DFT results

Task: estimate the rev-vdW-DF2 result for the reaction Ru(C6H6)(tmm)(g) + 8 O3(g) → Ru(s) + C6H6(g) + 4 CO2(g) + 3 H2(g) + 8 O2(g) (tmm: trimethylenemethane) (remark: this method missed its lab check, putting depositions too far uphill).
Answer: ΔE_elec of reaction -27.86 eV, free energy of reaction, ΔGr, at 200 °C and a partial pressure of 1 bar for each gas -32.75 eV, free energy of reaction, ΔGr, at 300 °C and a partial pressure of 1 bar for each gas -33.69 eV and free energy of reaction, ΔGr, at 400 °C and a partial pressure of 1 bar for each gas -34.62 eV

Q: What does rev-vdW-DF2 give for the reaction Mo(C6H6)(CO)3(g) + 3/4 CH3CH2OH(g) → Mo(s) + 5/4 C6H6(g) + 3/4 CH3CHO(g) + 3/2 CO2(g) (remark: this method missed its lab check, putting depositions too far uphill)?
A: The ΔE_elec of reaction is -0.70 eV, the free energy of reaction, ΔGr, at 200 °C and a partial pressure of 1 bar for each gas is -1.77 eV, the free energy of reaction, ΔGr, at 300 °C and a partial pressure of 1 bar for each gas is -1.98 eV and the free energy of reaction, ΔGr, at 400 °C and a partial pressure of 1 bar for each gas is -2.18 eV.